| crystal | space group | case | method | remark | result |
|---|---|---|---|---|---|
| the reaction CH3* → CH2* + H* on Si/Ti-terminated Ti5Si3(0001) | - | - | harmonic transition-state theory on RPBE//rev-vdW-DF2 | the program warned about an electronic state | log10 of the forward rate constant in s⁻¹ (200 °C) 2.9; log10 of the forward rate constant in s⁻¹ (300 °C) 4.8; log10 of the forward rate constant in s⁻¹ (400 °C) 6.1; log10 of the backward rate constant in s⁻¹ (300 °C, per site at unit coverages) -0.7 |
| wurtzite aluminium nitride | P6_3mc | Ag(Al) center, charge 0, spin 1, about C1 symmetry, nucleus: Al with 4 N at 1.88 to 1.90 Å, 4.59 Å from the atom with the most spin | r2SCAN on HSE06 geometries | - | quadrupole coupling eQVzz/h of ²⁷Al 3.07 MHz; net spin on the atom (in its Voronoi cell) 0.000 electrons |